φ-Mn₃Al₁₀(0001) slab
functional: r2SCAN
non-dissociative N₂ adsorption energy with the r2SCAN functional: -0.13 eV

Hf₃BN₂(010) slab (Immm, No. 71)
functional: r2SCAN
non-dissociative N₂ adsorption energy with the r2SCAN functional: -0.57 eV

intermetallic SrPtIn(112) slab (Pnma, No. 62)
functional: r2SCAN
non-dissociative N₂ adsorption energy with the r2SCAN functional: -0.19 eV

intermetallic Mo₂In(011̄1) slab (P3̄m1, No. 164)
functional: r2SCAN
non-dissociative N₂ adsorption energy with the r2SCAN functional: -0.82 eV

intermetallic Y₂Ni₂Ga(001) slab (Immm, No. 71)
functional: r2SCAN
non-dissociative N₂ adsorption energy with the r2SCAN functional: -1.11 eV

CaIr2GaGe (I4mm), (001) surface
functional: r2SCAN
non-dissociative N₂ adsorption energy with the r2SCAN functional: -0.25 eV

intermetallic YMg₄Ga₂(211) slab (P4₂/mnm, No. 136)
functional: r2SCAN
non-dissociative N₂ adsorption energy with the r2SCAN functional: -0.87 eV

calcium bismuth arsenide (Ca₈Bi₅As) (I4̄, No. 82), (001) surface
functional: r2SCAN
non-dissociative N₂ adsorption energy with the r2SCAN functional: -0.27 eV

intermetallic MnIr₇(111) slab (Fm3̄m, No. 225)
functional: r2SCAN
non-dissociative N₂ adsorption energy with the r2SCAN functional: -0.62 eV

Ruddlesden-Popper Sr3Mo2O7 (I4/mmm), (001) surface
functional: r2SCAN
non-dissociative N₂ adsorption energy with the r2SCAN functional: -0.21 eV

intermetallic W₂In(011̄1) slab (P3̄m1, No. 164)
functional: r2SCAN
non-dissociative N₂ adsorption energy with the r2SCAN functional: -0.82 eV

magnesium tin oxide (Mg₇Sn₃O₂) (Cmmm, No. 65), (010) surface
functional: r2SCAN
non-dissociative N₂ adsorption energy with the r2SCAN functional: -0.21 eV